r2SCAN predicts that hexagonal Mg2Ni in P6222 has a lowest volume plasmon energy Ep of 11.46 eV.